DFT results

rhombohedral At1 Ba1 Bi1 Sr1 in R3m, no. 160 by rMS-RPBEl => me* 0.17 mₑ
monoclinic intermetallic Ta3Ru4Ga in C2/m, no. 12 by r2SCAN => electronic DOS in a window of about ±0.4 eV centered on the Fermi energy 0.618 states/eV per atom
tetragonal intermetallic Sc4FeCo3(100) surface in I4/mmm, no. 139, 4.3 Å thick by PBEsol+SOC (remark: doubtful: it includes the strain energy of another functional's geometry) => E_surf 1.7 J m-2
orthorhombic potassium lithium copper chloride KLiCu2Cl4(001) surface in I222, no. 23, 16.0 Å thick by rev-vdW-DF2 (remark: doubtful: the result may owe much to the strain of another method's geometry) => VBM depth below vacuum 5.5 eV
monoclinic wolframite ScNbO4(110) surface, 11.0 Å thick by GAM => VBM depth below vacuum 6.4 eV
cubic intermetallic Rh7In in Fm-3m, no. 225, neutral vacancy on the Rh sublattice (next to 2 In and 10 Rh), 32-site supercell by PBEsol => electronic DOS in a window of about ±0.4 eV centered on the Fermi energy 1.123 states/eV per atom
Au5Sn in R32, (10-10) surface, 4.4 Å film by PBEsol => E_surf 1.0 J m-2
tetragonal zirconium ruthenium germanide Zr2RuGe2(100) surface in P4/mbm, no. 127, 6.4 Å thick by HSE06 (remark: doubtful: it includes the strain energy of another functional's geometry) => E_surf 2.1 J m-2